1. monoclinic Nb2Hf2B3 (space group C2/m, monoclinic): DFT-r2SCAN ⟨dNN⟩ (B site, 6-fold coordination) 2.332 Å